crystal & space group & method & volume-normalized absorption cross section of a small nanosphere in water (400–700 nm) [μm²/μm³] & volume-normalized absorption cross section of a small nanosphere in water (700–1350 nm) [μm²/μm³] \\
\hline
NiZr6N4 & Cmcm & r2SCAN meta-GGA & 23 & 4.8 \\
Ta5Al4 & P63/mcm & r2SCAN meta-GGA & 13 & 4.6 \\